Computed values

tantalum sulfide TaS2 (R-3m), Se_S (site 1 of 2), on 1 of 16 sublattice sites
functional: LDA
density of states within about 0.4 eV of the Fermi level: 0.447 states/eV per atom

TiRu2NbO8 (Cmmm), neutral H interstitial, 24-atom cell
functional: r2SCAN
density of states within about 0.4 eV of the Fermi level: 0.314 states/eV per atom
spin polarisation near the Fermi level: -75.39 %
net spin moment of the cell: 4.999 μB
largest spin moment on one atom: 0.809 μB

intermetallic SrAl4 (I4/mmm)
functional: rev-vdW-DF2
density of states within about 0.4 eV of the Fermi level: 0.272 states/eV per atom

GaAl3 (C2/m), Zn substituting for Ga, 1 in 9
functional: PBE
density of states within about 0.4 eV of the Fermi level: 0.385 states/eV per atom

intermetallic Ti3MoAl8 (Imm2), V_Al^0 (site 7 of 8), 24 atoms per supercell
functional: PBEsol
density of states within about 0.4 eV of the Fermi level: 0.563 states/eV per atom

tantalum niobium oxide TaNbO3 (Cm), V_O^0 (next to 1 Nb and 2 Ta), 30 atoms per supercell
functional: PBEsol
remark: doubtful: the average over energy may be far from the value at the Fermi level itself, and can even change the other way
density of states within about 0.4 eV of the Fermi level: 0.276 states/eV per atom

tungsten manganese cobalt phosphide WMnCo2P2 (Pmn21)
functional: r2SCAN
density of states within about 0.4 eV of the Fermi level: 0.461 states/eV per atom
spin polarisation near the Fermi level: -3.68 %
largest spin moment on one atom: 3.229 μB

C1 N1 Nb2 (Pmmn), V_N^0, 32 atoms per supercell
functional: PBE
density of states within about 0.4 eV of the Fermi level: 0.402 states/eV per atom

C2 Ge2 Si3 Sn1 (R3m)
functional: PBE
density of states within about 0.4 eV of the Fermi level: 0.110 states/eV per atom

C1 Ge1 Si2 (P3m1), V_Ge^0 (site 1 of 3), 36 atoms per supercell
functional: GFN1-xTB (tight binding)
density of states within about 0.4 eV of the Fermi level: 0.146 states/eV per atom

calcium antimonide CaSb2 (P21/m), Ga_Sb (6-fold site), on 1 of 16 sublattice sites
functional: PBEsol
density of states within about 0.4 eV of the Fermi level: 0.312 states/eV per atom

Nb6SnPb (Pm-3)
functional: r2SCAN
remark: doubtful
density of states within about 0.4 eV of the Fermi level: 0.993 states/eV per atom

HfV2H4 (I41/a)
functional: optB86b-vdW
density of states within about 0.4 eV of the Fermi level: 0.483 states/eV per atom

Ge1 Se4 Sn1 (P2/m), Se_Ge^0, +1.5% biaxial strain in the (100) plane (hexagonal {0001}), 24-atom supercell
functional: PBE+D3(BJ)
density of states within about 0.4 eV of the Fermi level: 0.212 states/eV per atom

PtAs (P63/mmc), Ge substituting for As, 25% Ge
functional: PBE
density of states within about 0.4 eV of the Fermi level: 0.464 states/eV per atom

Al (Fm-3m), Hg substituting for Al, 1 in 27
functional: PBE
density of states within about 0.4 eV of the Fermi level: 0.397 states/eV per atom